formula, symmetry, case, theory, result, lab value
orthorhombic ZnGeN2, "Pna21, #33", -, DFT-r2SCAN, lowest optical-branch frequency at the BZ center (negative for an imaginary mode) 131.0 cm^-1; mean electronic dielectric constant ε_∞ 5.516; direction-averaged n(0) 2.349, "ZnGeN2 (Pna21): refractive index = 2.46 (film, at 632.8 nm, along c, ellipsometry)"
SnHg3Se2Te2, Fmm2, on the lattice of SnPb3Se2Te2, M06-SX, theoretical band gap 0.00 eV, -